DFT results

orthorhombic Ta2CoIr5 (Amm2, no. 38); r2SCAN; calculated E_gap 0.00 eV
RbTa(PO4)2 (P-3); HSE06; calculated E_gap 5.38 eV
Na2CoCl4 (Pnma); HSE06; calculated E_gap 4.71 eV
CaGaTaO5 (C2/c); HSE06; calculated E_gap 5.31 eV
monoclinic Gd3Cu2Ge4 (C2/m, no. 12); r2SCAN; calculated E_gap 0.00 eV
orthorhombic Pd2Se3 (Pbcn, no. 60); HSE06; calculated E_gap 0.00 eV
rhombohedral YBi2ScO6 (R3, no. 146); HSE06; calculated E_gap 4.25 eV
monoclinic K2CdSbH (P21/m, no. 11); HSE06; calculated E_gap 1.51 eV
monoclinic C14H10Br2N2 (P21/c, no. 14); HSE06; calculated E_gap 2.95 eV
Cs6V3Br14 (P3); r²SCAN+U+rVV10; calculated E_gap 0.22 eV
NiRu2Pt (Pmma); r2SCAN; calculated E_gap 0.00 eV
orthorhombic K2TlS2 (Cmc21, no. 36); HSE06; calculated E_gap 0.00 eV
orthorhombic BaCaMgAsP (Cmc21, no. 36); HSE06; calculated E_gap 1.31 eV
orthorhombic Ni2Te3O7(SeO3) (Pnma, no. 62); r²SCAN+U; calculated E_gap 3.20 eV
triclinic C14H26NiO6 (P-1, no. 2); HSE06; calculated E_gap 4.11 eV
Ca2LaAu6 (P6/mmm); r2SCAN; calculated E_gap 0.00 eV
MgAl2Se4 (P-42m); r²SCAN+rVV10; calculated E_gap 2.70 eV
triclinic C18H20Cd2N10O12 (P-1, no. 2); HSE06; calculated E_gap 4.13 eV
Sc4AuC2Sb (P-6m2); HSE06; calculated E_gap 0.00 eV
KSbSeS (P-1); HSE06; calculated E_gap 1.92 eV
tetragonal Na2CdSiS4 (I-4, no. 82); HSE06; calculated E_gap 3.80 eV
monoclinic InSI (P21/c, no. 14); HSE06; calculated E_gap 2.90 eV
Y7CuS5 (Cmcm); HSE06; calculated E_gap 0.00 eV
Y4GaC2Bi (P-6m2); r2SCAN; calculated E_gap 0.00 eV